{"compound": "GaAsP (P fraction 0.5)/AlAsP (P fraction 0.5) heterojunction on a (001) GaAs substrate", "method": "HSE06 + spin-orbit coupling", "conduction-band edge of AlAs0.5P0.5 above that of GaAs0.5P0.5 [eV]": -0.410, "valence-band edge of GaAs0.5P0.5 above that of AlAs0.5P0.5 [eV]": 0.598, "computed energy gap of GaAs0.5P0.5 [eV]": 1.734, "computed energy gap of AlAs0.5P0.5 [eV]": 1.923}
{"compound": "NaTaO3/KTaO3 heterojunction on a (001) AgTa0.75Nb0.25O3 substrate", "method": "a dielectric-dependent hybrid + spin-orbit coupling", "remark": "this method failed a lab check: barrier for electrons", "conduction-band edge of KTaO3 above that of NaTaO3 [eV]": -0.470}
{"compound": "BaHf0.5Ti0.5O3/PbZr0.25Hf0.75O3 heterojunction on a (001) BaHf0.5Ti0.5O3 substrate", "method": "a dielectric-dependent hybrid + spin-orbit coupling", "remark": "this method failed a lab check: barrier for electrons", "conduction-band edge of PbZr0.25Hf0.75O3 above that of BaHf0.5Ti0.5O3 [eV]": 0.170}
{"compound": "Al0.375Ga0.625N/In0.0625Ga0.9375N on GaN(0001)", "method": "HSE06 + spin-orbit coupling", "conduction-band edge of In0.0625Ga0.9375N above that of Al0.375Ga0.625N [eV]": -0.605, "computed energy gap of Al0.375Ga0.625N [eV]": 3.881, "computed energy gap of In0.0625Ga0.9375N [eV]": 2.962}